Computed values

TaNi4IrAuTe2 in C2/m, no. 12 / DFT-r2SCAN / average volume per atom: 17 Å^3/atom
CaSi2B2O8 in Pnma, no. 62 / DFT-r2SCAN / net magnetization: 0.0 Bohr magnetons per atom
La4CuGaAs2F2 in P63/mmc / DFT-r2SCAN / D_calc: 6.16 g/cm^3 / E_hull (compound itself excluded from the hull): 38 meV/atom / atomisation energy per atom: 5.06 eV per atom / N(E_F): 0.39 per eV per atom
NdNi2Si2 in I4/mmm, no. 139, (103) facet / RPBE (remark: on (103), nearest to Si) / dissociative adsorption barrier of gas-phase N2 (RPBE): 1.41 eV / RPBE activation energy for N2* dissociation: 1.71 eV / RPBE transition-state energy for N2 dissociation: 1.41 eV / dissociative chemisorption energy of N2 with fragments on neighbouring sites at the RPBE level: -0.24 eV